Within r2SCAN, CsO6PaW in Imma is found to have an average partial charge on cesium by Bader partitioning of 0.92 e, an average partial charge on protactinium by Bader partitioning of 3.02 e, an average partial charge on tungsten by Bader partitioning of 3.21 e and an average partial charge on oxygen by Bader partitioning of -1.19 e. Within r2SCAN, EuGdRuH6 in F-43m is found to have a μ_0M_s of 1.77 T and a P(E_F) of 29 %. CaIn4Se8Sn in R3m was studied in r2SCAN+rVV10, where its G-modulus equals 7.2 GPa, its Young modulus equals 20.6 GPa, its Poisson ratio equals 0.44, its ρ equals 5.25 g cm⁻³, its hydrostatic bulk modulus equals 53.0 GPa and its universal anisotropy index A^U equals 5.0. Within r2SCAN+rVV10, GeSbSe in Pnna is found to have a mean atomic volume of 29.7 Å³/atom. Au2Li in Cmcm was studied in r2SCAN, where its DOS at the Fermi level (SOC included) equals 0.21 per eV per atom. Within r2SCAN+rVV10, Fe2S3V in P21/m is found to have a second-order elastic constant C46 of 22.2 GPa. Within r2SCAN, Ga4Ir3La2Rh in P-4m2 (remark: metallic, and in good metals electrons carry most of the heat) is found to have a B/G ratio of 3.65, a longitudinal elastic wave velocity (v_l) of 4.20 km/s, a transverse wave speed c_T of 1.88 km/s, a mean acoustic wave velocity of 2.12 km/s, a Debye temperature of 237 K and a κ_min of 0.62 W/m·K. Ba2O10P2U in P-1 was studied in r2SCAN, where its second-order elastic constant C24 equals 7.9 GPa, its second-order elastic constant C25 equals 6.7 GPa, its second-order elastic constant C26 equals -9.6 GPa, its second-order elastic constant C34 equals 10.2 GPa, its second-order elastic constant C35 equals -9.6 GPa and its second-order elastic constant C36 equals -8.4 GPa. FeGaMn4 in C2/m was studied in r2SCAN, where its maximum sphere-projected spin moment equals 3.42 Bohr magnetons. Cl4HRbTl2 in Fmm2 was studied in r2SCAN+rVV10, where its electron effective mass m* equals 0.49 m₀. Within HSE06, Bi3LaS6 in P21/m is found to have a theoretical electronic band gap of 2.01 eV. Within r2SCAN+rVV10 shifted to the HSE06 gap, Br6GaIn2Np in R3 is found to have a refractive index perpendicular to the c axis at 589 nm of 2.11 and a refractive index n_c at 589 nm of 2.07.